r2SCAN+rVV10 predicts that BiSe2 (space group C2/m) (at 300 K) has a 3rd-order/2nd-order force ratio in percent for thermal displacements with classical statistics of 20, a four-phonon percentage of the total scattering rate of heat-carrying phonons of 10 and a percentage of κ_lat carried by phonon coherences of 11.
PBEsol with spin–orbit coupling gives InPt2Y (space group P63/mmc) an intraband plasma frequency Ωp of 4.4 eV, a ⟨v_F²⟩^(1/2) of 0.47 ×10⁶ m/s, a D(EF) including both spins of 0.64 per eV per atom, an electron–phonon coupling constant λ of 0.43, a transport EPC parameter of 0.45 and a phonon energy ħω where cumulative λtr(ω) reaches λtr/2 of 11 meV.
DFT (r2SCAN) predicts that Nd4N2Se3 (space group C2/c) (at T = 300 K) has a frequency below which phonons contribute 50% of κL of 44 cm^-1 and a frequency below which phonons contribute 90% of κL of 157 cm^-1.
r2SCAN+rVV10 and r2SCAN gives BiCs3O3 (space group P213) a stiffness coefficient c11 of 28.1 GPa, a stiffness coefficient c12 of 17.7 GPa and a stiffness coefficient c44 of 10.7 GPa.